First-principles data

Formula	Case	Method	Result
[Ce(C<sub>4</sub>H<sub>5</sub>NO<sub>4</sub>)(H<sub>2</sub>O)<sub>6</sub>]+ in aqueous media	tricapped trigonal prismatic, doublet, ligand bound by 1 amine N and 2 carboxyl O; ligand, in any protonation state: L-aspartate	B3LYP-D4/C-PCM with 12 explicit outer waters	mean bond length from Ce to the ligand's carboxyl O 2.479 Å; mean bond length from Ce to the ligand's amine N 2.674 Å; mean bond length from Ce to water 2.666 Å; number of hydrogen bonds donated to the outer waters 13; number of hydrogen bonds accepted from the outer waters 8
Ce(C<sub>10</sub>H<sub>12</sub>N<sub>2</sub>O<sub>8</sub>)(OH)²⁻ ion in water solution	roughly pentagonal bipyramidal, doublet, ligand bound by 2 amine N and 4 carboxyl O; ligand, in any protonation state: ethylenediaminetetraacetate	B3LYP-D4/C-PCM with 12 explicit outer waters	mean bond length from Ce to the ligand's carboxyl O 2.482 Å; mean bond length from Ce to the ligand's amine N 2.775 Å; mean bond length from Ce to hydroxide 2.363 Å; number of hydrogen bonds donated to the outer waters 0.00; number of hydrogen bonds accepted from the outer waters 14